Calculated properties

orthorhombic ZnSiN$_2$, at 5 gigapascals | r2SCAN meta-GGA | enthalpy relative to the R3m phase -334.9 meV atom⁻¹
WS$_2$ [P6$_3$/mmc], at 3 gigapascals | GGA-PBEsol (remark: doubtful: it includes the strain energy of another functional's geometry) | enthalpy relative to the R3m phase -0.87 meV atom⁻¹